Simulation summary

At the r2SCAN+rVV10 level, yttrium bismuth telluride (Y5Bi4Te) in #87 shows an Y 4d orbital occupancy per atom of 2.0, a Bi 6s orbital occupancy per atom of 1.6, a Bi 6s-band center vs. EF (occupied states) of -11.33 eV, a Bi 6p orbital occupancy per atom of 3.9, a Bi 6p-band center vs. EF (occupied states) of -2.78 eV and a Te 5s orbital occupancy per atom of 1.7.